First-principles data

## BiSbTe3 [R3m], sheet, layer number N = 1
PBEsol+D3(BJ) results
electron affinity: 4.39 eV

## zinc-blende cadmium(II) telluride [F-43m], (110) slab, film thickness 7.0 Å
HSE06@PBE results
electron affinity: 3.58 eV
observed: CdTe (cubic, F-43m): electron affinity 4.28 eV